Simulation summary

According to PET-MAD-S 1.6 (machine-learned potential), tetragonal BaHfSe₃ (I4/mcm) has a bulk modulus of 64 GPa.

At the DFT-HSE06 level, WAs (Pnma) (+2% biaxial strain in the (001) plane) shows a density of states within about 0.2 eV of the Fermi level of 0.287 states/eV per atom, an energy relative to the unstrained cell of 9.956 meV/atom and a mean in-plane stress, positive in tension of 4.776 GPa.